Computed values

PBEsol predicts that GeSiC (space group Ima2) (P = 9 GPa) has an electronic density of states near the Fermi level (within about 0.2 eV) of 0.342 states/eV per atom.